hydrogenated amorphous silicon carbonitride (SiCN:H) with 39% H (modelled as Si36N22C28H54), reaction Si-C + HF → Si-F + H-C of one molecule with one Si-C bond, at one 1.91 Å bond picked as typical, with the attacked Si bonded to 1 N and 3 C, and the leaving C to 4 Si at angles of 99°, 102° and 108° to the bond, in the product by r²SCAN+rVV10 (remark: the glass is a bond-switching model) => net atomic charge on the attacked Si (Bader) 2.97 e, Bader charge q(C) of the leaving atom -2.12 e, partial charge (Bader) on the molecule's F -0.87 e, AIM charge on the hydrogen atom being transferred 0.05 e
amorphous Si2N2O, reaction Si-O + H2O → Si-OH + H-O of one molecule with one Si-O bond, at one 1.64 Å bond picked as typical, with the attacked Si bonded to 1 O and 3 N, and the leaving O to 2 Si at an angle of 128° to the bond, with the molecule beside it, before it reacts by r²SCAN+rVV10 (remark: a learned potential made the glass) => net atomic charge on the attacked Si (Bader) 3.13 e, Bader charge q(O) of the leaving atom -1.64 e, partial charge (Bader) on the molecule's O -1.24 e, AIM charge on the hydrogen atom being transferred 0.61 e
carbon-doped oxide (SiCOH) with two CH3 for every three Si (amorphous Si27C18O45H54 model), reaction Si-O + H2S → Si-SH + H-O of one molecule with one Si-O bond, at one 1.63 Å bond picked for a low transition state, with the attacked Si bonded to 3 O and 1 C, and the leaving O to 2 Si at an angle of 140° to the bond, in the product by r²SCAN+rVV10 (remark: the glass is a bond-switching model) => net atomic charge on the attacked Si (Bader) 3.01 e, Bader charge q(O) of the leaving atom -1.46 e, partial charge (Bader) on the molecule's S -0.71 e, AIM charge on the hydrogen atom being transferred 0.64 e
hydrogenated amorphous silicon-carbon alloy (a-SiC:H) with 42 at.% H (model composition Si40C44H60), reaction Si-H + H2 → Si-H + H2 of one molecule with one Si-H bond, at one 1.5 Å bond picked for a low product, with the attacked Si bonded to 1 H and 3 C, and the leaving H to 1 Si, with the molecule beside it, before it reacts by r²SCAN+rVV10 (remark: the glass is a bond-switching model) => net atomic charge on the attacked Si (Bader) 2.70 e, Bader charge q(H) of the leaving atom -0.67 e, AIM charge on the attacking hydrogen atom from the reactant molecule -0.02 e, AIM charge on the hydrogen atom being transferred 0.02 e
non-crystalline SiO2, reaction Si-O + H2S → Si-SH + H-O of one molecule with one Si-O bond, at one 1.62 Å bond picked as typical, with the attacked Si bonded to 4 O, and the leaving O to 2 Si at an angle of 142° to the bond, with the molecule beside it, before it reacts by r²SCAN+rVV10 (remark: a learned potential made the glass) => net atomic charge on the attacked Si (Bader) 3.25 e, Bader charge q(O) of the leaving atom -1.64 e, partial charge (Bader) on the molecule's S 0.07 e, AIM charge on the hydrogen atom being transferred -0.02 e